DFT results

crystal & space group & system & method & result \\
\hline
Pb3Si & P63mc & - & GGA-PBE & elastic stiffness coefficient c33 47.50 GPa; elastic stiffness coefficient c44 9.15 GPa; Poisson's ratio (Hill) 0.362; longitudinal wave speed cL in a polycrystal 2.446 km s⁻¹; polycrystalline transverse sound velocity 1.136 km s⁻¹; Debye characteristic temperature from elastic data 113.5 K \\
trigonal InGa2Bi3 & P3m1, No. 156 & +1.6% biaxial strain in the (0001) plane, other dimensions held & r²SCAN & density of states within about 0.2 eV of the Fermi energy 0.084 states/eV per atom \\